{"compound": "silicon cluster Si(SiH3)(OH)2-H: Si-H cleavage by aqueous F⁻ with NH4⁺", "system": "3 further explicit waters, etchant at 1 mol/L, its parts already together, associative path", "method": "ωB97M-V/C-PCM//B3LYP-D4", "remark": "this method missed its lab check; the change with temperature is unreliable", "log10 of the pseudo-first-order Eyring rate constant per bond in s⁻¹ at 80 °C and 1 mol/L preassociated etchant": 2.4}
{"compound": "gas-phase reaction ReF6 + HI → ReF5I + HF", "method": "transition-state theory with Eckart tunneling on CCSD(T)//ωB97X-D3(BJ)", "remark": "the same calculation in ωB97M-V missed its lab check on rates; strong spin-orbit coupling is left out; its basis overbinds saddles with such heavy atoms, so the barrier is probably too low", "common logarithm of the high-pressure limiting rate coefficient in cm³ molecule⁻¹ s⁻¹ at 100 °C": -28.4, "common logarithm of the high-pressure limiting rate coefficient in cm³ molecule⁻¹ s⁻¹ at 200 °C": -25.2, "common logarithm of the high-pressure limiting rate coefficient in cm³ molecule⁻¹ s⁻¹ at 300 °C": -23.1, "common logarithm of the high-pressure limiting rate coefficient in cm³ molecule⁻¹ s⁻¹ at 400 °C": -21.6}
{"compound": "amorphous In-Ga-Zn-O (In:Ga:Zn = 1:4:1)", "system": "Ga atom (bonded to 4 O at 1.83 to 1.89 Å) (the higher in coupling of 2 such), defect-free, quenched sample 4", "method": "r2SCAN", "remark": "such values missed their lab check; a learned potential made the glass", "⁷¹Ga quadrupole coupling C_Q (eQV_zz/h) [MHz]": 15.9, "asymmetry parameter η of the electric field gradient tensor": 0.70}
{"compound": "F-decorated V_N near the interface between Si3N4 and the polar GaN surfaces", "system": "1.5 Å into the amorphous Si3N4 from interface 1, the Ga face, (0001), of GaN against Si3N4", "method": "HSE06", "remark": "one site in one model; the defect moves or rebonds away from this site; this method missed its lab check", "trap energy E_T − E_V for the +2/0 transition, with respect to the GaN valence band [eV]": 1.54}
{"compound": "TiCl2F2 + HF → TiClF3 + HCl protolysis transition state in the gas phase", "system": "singlet path", "method": "ωB97X-D3(BJ)", "bond-forming H···Cl distance [angstrom]": 1.52, "MBO of the forming H–Cl bond": 0.52}
{"compound": "ClF3 on 2×1-reconstructed Si0.5Ge0.5(100) with both atoms of each dimer capped by one Cl", "system": "coverage 0.82 per nm², intact", "method": "RPBE-D3//r2SCAN+rVV10", "remark": "not checked against measurements; one random arrangement of the alloy; at best metastable, as a reacted form is lower in r2SCAN+rVV10", "E_ads (negative for stable adsorption) [eV]": -0.20}
{"compound": "amorphous In-Ga-Zn oxide (In:Ga:Zn = 10:1:1)", "system": "O atom (bonded to 2 In and 1 Ga; 2.75 Å from the defect) at an O vacancy (charge 0; the missing O was bonded to 2 In, 1 Ga and 1 Zn; nearest metals In at 1.4 Å, Ga at 1.7 Å, In at 2.5 Å, Zn at 2.6 Å and In at 3.5 Å)", "method": "LAK on r2SCAN geometries", "remark": "such values missed their lab check; a learned potential made the glass", "C_Q(¹⁷O) [MHz]": 4.29}
{"compound": "OH/NH-terminated β-Si3N4(0001) (6.0 OH/nm², 6.0 NH/nm²)", "system": "etch step (*N)2Si(OH)2 + H2O(g) → (*N)Si(OH)3 + *NH (H2O breaking the Si-N back bond; once the site has reacted with 1 H2O; the site also has a dative bond to *NH2), 1.50 nm² cell", "method": "HSE06-D3(BJ)//r2SCAN+rVV10", "remark": "r2SCAN+rVV10 missed its lab check on barriers; a higher saddle may lie on the way; includes the relief of any strain from the step before; the surface is metastable, as it has a lower form", "intrinsic activation barrier (referenced to the adsorbed reactants) [eV]": 1.31, "E(TS) − E(separated reactants) [eV]": 0.57}